amorphous InGaZnO4 of low density (5.24 g/cm³), O atom (neighbours Ga at 1.83 Å (which has 4 O), Ga at 1.85 Å (4 O), Zn at 1.94 Å (4 O)), defect-free, quenched sample 6, 1 eV broadening, energy scale calibrated to ZnO's measured peak by r2SCAN with a full core hole (remark: not checked against measurements; a learned potential made the glass) → oxygen K-shell absorption cross-section σ at the spectrum's only peak 1.23 Mb